Calculations on a Ga atom (bonded to 4 O; 2.82 Å from the defect) at interstitial H (charge +1; as a hydroxyl; nearest metals In at 2.8 Å, In at 2.8 Å, Ga at 2.8 Å, In at 2.9 Å and Ga at 2.9 Å) in low-density amorphous InGaZnO4 (4.75 g/cm³) with r2SCAN (remark: such values missed their lab check; a learned potential made the glass) yield a ⁷¹Ga quadrupolar coupling constant C_Q of 20.6 MHz and a quadrupolar asymmetry parameter ηQ of 0.66.